Calculated properties

[PBEsol on HSE06 geometries] ferroelectric orthorhombic hafnia, strontium-strontium pair (SrHf–SrHf), charge 0, spin 1, about C1 symmetry (remark: the electron may be partly the host's own): net spin magnetization summed over all Hf sites = -0.03 electrons, net spin magnetization summed over all O sites = 2.00 electrons, net spin magnetization summed over all Sr sites = 0.03 electrons
[optB88-vdW//rev-vdW-DF2] CHCHCHCHCHCH adsorbed on Ir(100) (remark: the same calculation in rev-vdW-DF2 missed its lab check): formation energy ΔE_f with respect to gaseous CH4 and H2 = 3.69 eV
[PBEsol on HSE06 geometries] β-gallium(III) oxide, substitutional rhenium on the gallium site (ReGa), charge +2, spin 1, on the Ga site with 6 O at a mean 2.00 Å, about C1 symmetry: net spin magnetization summed over all Ga sites = 0.09 electrons, net spin magnetization summed over all O sites = 0.53 electrons, net spin magnetization summed over all Re sites = 1.38 electrons
[BEEF-vdW on rescaled rev-vdW-DF2 geometries] single Hf_Si substitution in the top atomic plane of the Si-terminated (10-11) surface of hexagonal MoSi2 (remark: the same calculation in rev-vdW-DF2 missed its lab check on pure metals): Hf_Si defect formation energy with chemical potentials from solid Hf and solid Si = -0.03 eV, E_seg (vs. equivalent site 4.5 Å deep, negative when this site is preferred) = -1.49 eV
[DD-PBE0 on HSE06 geometries] cubic indium(III) phosphide [F-43m], substitutional gallium on the phosphorus site (GaP), charge -1, spin 1/2, about C1 symmetry, nucleus: P with 4 In at 2.55 to 2.62 Å, 4.09 Å from the atom with the most spin: spin-up minus spin-down electron count in the atom's Voronoi cell = 0.054 electrons
[r2SCAN+rVV10] Si(111) with each topmost Si atom capped by a single OH group, band of the O-H stretch of OH bonded to Si (3 modes per cell) at the reacting site after the step O-H* + HfCl4 → O-HfCl3* + HCl, 1.2 nm² cell (remark: an idealized termination; the product may have lower forms): mean bond distance of the stretching bonds = 0.964 angstrom, longitudinal interatomic force constant (Cartesian IFC) of the bond = 48.9 eV/Å²
[r2SCAN+rVV10] polar orthorhombic (Pca21) Hf0.5Zr0.5O2 with Al on 12.5% of the cation sites and Mo on 6.25% of the cation sites, stress-free, one quasi-random Hf13Zr13Al4Mo2O64 cell: effective coordination number around Mo = 4.7, average first-shell bond length of Mo = 1.859 angstrom, effective coordination number around O = 2.9, average first-shell bond length of O = 2.064 angstrom
[DFT (PBEsol)] pristine Mo(110), band of the antisymmetric deformation of CH3 bonded to Ga and Mo (the lower in wavenumber of 2 such; one mode per cell) at the reacting site after the step GaMe3 → GaMe2* + Me*, 1.1 nm² cell (remark: such values missed their lab check in r2SCAN+rVV10; the product may have lower forms): harmonic wavenumber = 1258 1/cm
[HSE06-D3(BJ)//r2SCAN+rVV10] a-SiO2 surface, OH coverage 4.1 nm⁻², etch step (*O)2SiF2 + HF(g) → (*O)SiF3 + *OH (HF breaking the Si-O back bond), at a site where one Si atom starts bonded to F at 1.58, F at 1.58, O at 1.59, O at 1.61 Å, 1.45 nm² cell (remark: not checked against measurements; one patch of a glass that a learned potential made; one site of one small amorphous model; the surface is metastable, as it has a lower form): pre-reaction adsorption energy, negative for a bound state = -0.58 eV
[r2SCAN+rVV10] clean distorted cubic TaN(100) surface with an adsorbed Pd_6 cluster, lowest form found, unreacted with the surface (remark: this method missed its lab check; rests on an intact structure that is metastable against reacting with the surface; the slab's magnetism may be an artefact; this method wrongly makes the bulk metal magnetic; a cluster changed between flat and heaped in this method; a soft, vacancy-free slab, unlike the real crystal): formation energy per atom with respect to bulk metal = 0.43 eV
[LAK on r2SCAN geometries] a-InZnO (In:Zn = 2:1), O atom (bonded to 2 In and 2 Zn; 3.37 Å from the defect) at interstitial H (charge +1; as a hydroxyl; nearest metals Zn at 2.3 Å, In at 2.6 Å, In at 2.7 Å, In at 2.7 Å and In at 2.8 Å) (remark: such values missed their lab check; a learned potential made the glass; the structure isn't a minimum in HSE06): electric quadrupole coupling constant C_Q of the O-17 nucleus = -2.01 MHz
[ωB97M-V/C-PCM//B3LYP-D4] Ge–H bond-breaking reaction of GeH2(SiH3)–H, a cluster model for SiGe, with NH2O⁻(aq), 3 further explicit waters, etchant at 1 mol/L, associative path (remark: this method missed its lab check; ωB97M-V's barriers for Ge and SiGe are far above those from measured etch rates): Gibbs free energy barrier at 25 °C (largest rise from the reactants or any preceding minimum) = 118.2 kJ/mol, log10 of the pseudo-first-order Eyring rate constant per bond in s⁻¹ at 25 °C and 1 mol/L etchant = -7.9
[harmonic transition-state theory on rev-vdW-DF2] transfer of one oxygen atom from CH2C(O)CHCCH* to the surface, leaving CH2CCHCCH*, on Al/Ir-terminated IrAl(110) at an initial coverage of 11.7 Al* per nm², 1.02 nm² cell (remark: this method missed its lab check on clean surfaces' barriers; the surface itself rearranges): log10 k_fwd (s⁻¹) at 200 °C = 0.8, log10 k_fwd (s⁻¹) at 300 °C = 3.1, log10 k_fwd (s⁻¹) at 400 °C = 4.8
[LAK on r2SCAN geometries] a-GaZnO (Ga:Zn = 1:5), Zn atom (bonded to 3 O and 1 H; to 4 O without the defect; 1.86 Å from the defect) at an O vacancy holding two H (charge +2; as one H on metal and a hydroxyl; the missing O was bonded to 1 Ga and 3 Zn; nearest metals Ga at 1.8 Å, Zn at 1.9 Å, Zn at 2.5 Å, Ga at 3.2 Å and Zn at 3.2 Å) (remark: such values missed their lab check; a learned potential made the glass): ⁶⁷Zn quadrupole coupling C_Q (eQV_zz/h) = -35.6 MHz
[DD-PBE0 on HSE06 geometries] HZO [Pc], titanium-strontium pair (TiHf–SrHf), polar orthorhombic phase, Hf and Zr in alternate (001) planes, charge -1, spin 1/2, about C1 symmetry, nucleus: O with 1 O at 2.07 Å, 2 Zr at 2.15 to 2.40 Å and 2 Hf at 2.16 to 2.27 Å, 2.07 Å from the atom with the most spin (remark: this charge is never the stable one): ¹⁷O isotropic hyperfine coupling constant = -74.7 MHz, anisotropic ¹⁷O hyperfine coupling constant b (A∥ = a + 2b) = -60.2 MHz, nuclear quadrupole coupling constant of ¹⁷O = -5.67 MHz, spin-up minus spin-down electron count in the atom's Voronoi cell = 0.365 electrons
[PBE0-D3(BJ) on r2SCAN+rVV10 geometries] non-crystalline Na2Si2O5, one H2 molecule, at one cell's bottleneck, in a ring of 3 Na, 3 Si and 6 O atoms, centred 0.63 Å from the nearest atom of the undisturbed glass, closest contact H to O 1.94 Å (remark: not checked against measurements; a learned potential made the glass; bonds of the glass change; the top is approximate, as no saddle converged): permeation barrier (highest point on the lowest-barrier path through the glass, relative to the free gas) = 0.77 eV, E_a for diffusion (highest transition state on the easiest route through the glass vs. the most stable site) = 0.96 eV
[r2SCAN with half a core hole] a-InGaZnO4 (cooling rate 270 K/ps), O atom (neighbours Ga at 1.92 Å (which has 4 O), Zn at 1.96 Å (4 O), Zn at 2.07 Å (4 O), Zn at 2.08 Å (4 O); 2.9 Å from the defect) at an O vacancy (charge +2; the missing O was bonded to 2 In and 2 Zn; nearest metals In at 2.4 Å, Zn at 2.4 Å, In at 2.4 Å, Zn at 2.5 Å and Zn at 3.2 Å) (remark: such values missed their lab check; a learned potential made the glass): O K-edge NEXAFS onset shift referenced to the same atom without the defect = 0.38 eV, E_centroid(with defect) − E_centroid(without defect) for the same atom's O K-edge absorption = -0.14 eV
[HSE06 (partly with r2SCAN force constants) + T-matrix and Boltzmann transport] magnesia [Fm-3m], aluminum in an interstitial position (Al_{i}), charge +1, no free-carrier scattering, 1e20 defects/cm³ (remark: the same calculation in r2SCAN missed its lab check on dopants that give free carriers; the defect's scattering is probably a little low): average rate of phonon scattering by defects at 2 THz from bond-stiffness changes alone = 13 ns⁻¹, average rate of phonon scattering by defects at 3 THz from bond-stiffness changes alone = 120 ns⁻¹, average rate of phonon scattering by defects at 4 THz from bond-stiffness changes alone = 370 ns⁻¹, average rate of phonon scattering by defects at 6 THz from bond-stiffness changes alone = 320 ns⁻¹, average rate of phonon scattering by defects at 8 THz from bond-stiffness changes alone = 310 ns⁻¹, average rate of phonon scattering by defects at 12 THz from bond-stiffness changes alone = 320 ns⁻¹
[hybrid DFT (HSE06)] MgZnSe2 [P-4m2], Te on Se's site, an ordered alloy (remark: a charge may not be stable): highest stable defect charge state = 2 e, lowest stable net charge = 0.00 e
[DFT (r2SCAN)] an O vacancy with added H near the interface of amorphous Al2O3 on amorphous SiO2, 2.1 Å into the amorphous Al2O3 from interface 1 (remark: one site in one model; an unsure charge correction; a lower structure may be missing; the passivant doesn't stay bonded at the defect; its depth differs with its charge; not checked against measurements): H binding energy at fixed charge state q = +2 (free-atom reference, positive = bound) = 0.50 eV, energy gain on capture of a free H atom (positive if bound), Fermi level at the a-Al2O3 valence band maximum = 3.16 eV
[r2SCAN+rVV10] single Y atom adsorbed on Ag(111) (remark: this method missed its lab check on metal adatoms): adsorption energy relative to the free atom (negative = bound) = -3.137 eV
[HSE06 (partly with r2SCAN force constants) + T-matrix and Boltzmann transport] β-silicon nitride, phosphorus in an interstitial position (P_{i}), charge +2, 1 unpaired electron, no free-carrier scattering, 1e20 defects/cm³, 300 K, relaxation-time approximation (remark: the same calculation in r2SCAN missed its lab check on dopants that give free carriers; the defect's scattering is probably a little low; leaves out scattering by the defect's spin or reorientation; this method makes the pure crystal's conductivity far too high): upper cutoff frequency for 50% of the cumulative phonon thermal conductivity = 3.5 THz, phonon MFP Λ at κ_cum/κ_L = 50% = 260 nm
[TASK] C at the Si site near the interface of nitrided SiO2 over 4H-SiC(11-20), 0.9 Å into the 4H-SiC from interface 1 (remark: one site in one model; one charge is only metastable; the same calculation in HSE06 missed its lab check): position of the +1/0 charge transition level relative to the valence-band maximum of 4H-SiC = -0.16 eV, position of the 0/-1 charge transition level relative to the valence-band maximum of 4H-SiC = 2.97 eV, position of the -1/-2 charge transition level relative to the valence-band maximum of 4H-SiC = 3.23 eV
[DFT (r2SCAN)] a-GaZnO (Ga:Zn = 5:1), O atom (bonded to 2 Ga and 2 Zn at 1.89 to 2.04 Å), defect-free, quenched sample 7 (remark: such values missed their lab check; a learned potential made the glass): electric quadrupole coupling constant C_Q of the O-17 nucleus = 3.06 MHz, quadrupolar asymmetry = 0.67
[LAK on r2SCAN geometries] Zn2SnO4 (P4122) with Ta at 1.5×10²¹ cm⁻³ on 12.5% of Sn sites, periodic array of neutral dopants, at the undoped r2SCAN lattice, no spin-orbit coupling (remark: not checked against measurements): E_F − E_C (rigid-band approximation, undoped host at the same electron concentration) = 1.361 eV, rigid-band DOS at E_F of the host at the same n-type carrier concentration = 2.2e+21 per eV per cm³
[PBE0-D3(BJ)/SMD//B3LYP-D4] wet-chemical oxidation of the Si-Si bond in the silicon model cluster SiH3-SiH3 by aqueous H2O2, 6 further explicit waters, etchant at 1 mol/L, multistep oxidation (remark: this method missed its lab check): Gibbs free energy barrier at 25 °C (largest rise from the reactants or any preceding minimum) = 111.9 kJ/mol, log10 of the pseudo-first-order Eyring rate constant per bond in s⁻¹ at 25 °C and 1 mol/L etchant = -6.8
[DFT (r2SCAN)] BAs (F-43m) with C on 1.56% of the As sites (5.7×10²⁰ cm⁻³), periodic array of neutral dopants, at the undoped r2SCAN lattice, no spin-orbit coupling (remark: not checked against measurements): E_V − E_F = 0.247 eV, depth of E_F below the CB edge = 1.609 eV
[r2SCAN+rVV10] single Pd atom adsorbed on Pt(111), unreacted with the surface (remark: this method missed its lab check; the program warned about an electronic state): adsorption energy relative to the isolated gas-phase atom (positive = exothermic) = 3.78 eV
[DFT (r2SCAN)] copper [Fm-3m], (100) cleavage through a layer of substitutional Al on Cu sites, 3.92 Al per nm² or 1 per 4 primitive cells of the plane, neutral cell, cut between atomic planes 1.79 Å apart (remark: not checked against measurements): rigid ΔW_sep per Al atom (doped minus pure crystal) = -0.07 eV, maximum traction under rigid separation = 23.2 GPa, peak traction change Δσ_max/σ_max,0 relative to the pure crystal = -1.3 %
[r2SCAN+rVV10 on r2SCAN geometries] bare Ru(0001), one impact of a neutral 50 eV Ar atom, incident along the normal, aimed at a point 0.1 Å from the middle of the widest gap between the top atoms, on a line that passes 1.46 Å from Ru at the top and 1.58 Å from Ru at the top, slab at 0 K, at the moment of the greatest force on the projectile (remark: not checked against measurements; one trajectory, not a mean): potential energy referenced to the undisturbed surface and a distant projectile = 24.81 eV
[DFT (LDA)] monoclinic (P21/c) HfO2 with Sc on 9.38% of the cation sites and V on 9.38% of the cation sites, stress-free, one quasi-random Hf26Sc3V3O64 cell (remark: not checked against measurements): relative energy (polar Pca2_1 phase = 0) = -40.1 meV per formula unit
[DD-r2SCAN] sapphire (aluminum oxide), hydrogen-fluorine pair (H_{i}–F_{O}), net spin 0 μB at charge +2 and 1 μB at charge +1, in a metastable form at charge +2 (remark: one charge is never the lowest (negative U); the pair isn't bound at some charges): (2+/+) CTL above the VBM = 6.74 eV, (2+/+) CTL below the CBM = 3.41 eV